* UCs2AsSe6 (P-3m1): r2SCAN+rVV10 formation energy -1.0 eV per atom
* Y2Cu5Ga3 (Ibam): DFT-r2SCAN spectral width of the hyperbolic regime 0.00 eV, average interband ε₂ between 800 and 2500 nm 43
* SnIrRhTi (I-4m2): DFT-r2SCAN bulk modulus B0 220 GPa
* Al2AuFe (P4/mmm): DFT-r2SCAN normalized volume derivative of the magnetic moment, (V/M)(dM/dV) 2.25, bulk modulus 141 GPa